monoclinic Y3GeTaCl5 (space group P2_1/m, #11)
functional: r²SCAN+rVV10
E_form: -1.99 eV/atom

cubic CdTe (cadmium telluride) (space group Pa-3, #205), (111) surface
functional: r²SCAN+rVV10
surface energy per unit area: 0.39 J/m^2

monoclinic Cd3InCr8AsSe3S12 (space group Pm, #6)
functional: DFT (r2SCAN)
net magnetic moment μ: 0.86 Bohr magnetons per atom

orthorhombic Ti3Nb2Sb (space group Ama2, #40)
functional: DFT (r2SCAN)
density: 6.93 g cm⁻³
energy above the lowest-energy combination of other phases: 21 meV atom⁻¹
crystal binding energy relative to isolated atoms: 5.18 eV/atom
N(EF): 1.02 per eV per atom

tetragonal V2(PO4)F (space group I4_1/amd, #141)
functional: r²SCAN+U
E_form: -2.56 eV/atom

triclinic BiAl2Se5 (space group P1, #1)
functional: r²SCAN+rVV10
E_form: -0.71 eV/atom

tetragonal V3O7 (trivanadium heptoxide) (space group I4/mmm, #139), (110) surface
functional: DFT (r2SCAN)
surface energy per unit area: 0.37 J/m^2

triclinic Cs10CrAs14O4I2 (space group P1, #1), (102) surface, no spin
functional: r²SCAN+rVV10
surface energy per unit area: 0.21 J/m^2

alpha-strontium phosphate
functional: DFT (r2SCAN)
G: 49 GPa
Young's modulus E: 127 GPa

monoclinic Sr5GeAs2 (space group P2_1/c, #14), no spin
functional: DFT (r2SCAN)
E_form: -1.06 eV/atom

tetragonal Ta6Re4Au (space group I4/mmm, #139)
functional: DFT (r2SCAN)
G: 117 GPa
Young's modulus E: 305 GPa

triclinic Hf2TiO5 (space group P-1, #2)
functional: r²SCAN+U
largest atom-resolved magnetic moment: 1.29 Bohr magnetons
net magnetization: 0.00 T
E(lowest non-FM order) − E(FM): -78 meV per magnetic atom

monoclinic ScFe (space group P2_1/m, #11)
functional: DFT (r2SCAN)
atomic volume: 17.2 Å3/atom

rhombohedral Ta2VBi (space group R-3m, #166)
functional: r²SCAN+rVV10
E_form: 0.08 eV/atom

tetragonal Mn2ZrO4 (space group P4_122, #91)
functional: r²SCAN+U
atomic volume: 12.8 Å3/atom

tetragonal CaCoC (space group P4_2/mmc, #131)
functional: DFT (r2SCAN)
G: 52 GPa
Young's modulus E: 131 GPa